C2H4* dissociation to CH2CH* + H* on the RhAl(110) surface exposing both Al and Rh; rev-vdW-DF2 (remark: not checked against measurements); reaction energy (each species adsorbed separately) 0.27 eV
gas-phase EI fragmentation pathway Nb(SH)3 + e⁻ → [Nb(SH)2]⁺ + SH + 2e⁻; CCSD(T)//ωB97X-D3(BJ) (remark: not checked against measurements; the neutral has a lower form); thermochemical threshold energy at 0 K 10.87 eV